First-principles data

## Mg-Ir-Rh-Al compound MgIrRhAl [F-43m]
HSE06 results
density of states within about 0.4 eV of the Fermi energy: 0.226 states/eV per atom

## CoPdGe2Si2 [R3m]
HSE06 results
density of states within about 0.4 eV of the Fermi energy: 0.181 states/eV per atom